Task: estimate the r2SCAN meta-GGA result for the recoil ejection of SiHO from the surface of H-capped Si0.5Ge0.5(100)-(2×1) surface (one H per dimer atom) to which 3.3 O per nm² have been added (outward-normal kick to the whole SiHO group incl. shared ligands, 1 Si-Ge, 1 Si-O and 1 O-Si bonds to the surface, Si 1.36 Å below the highest atom, 1.22 nm² cell, 0 K).
Answer: mean Bader charge of the O bonded to it (before the kick) -1.64 e